Calculated properties

formula, space group, system, theory, DOS near EF (about ±0.4 eV) [states/eV per atom]
LaSn2Sb, P4/mmm, "Sb-site Cd, 1-in-8 replacement", DFT-HSE06, 0.493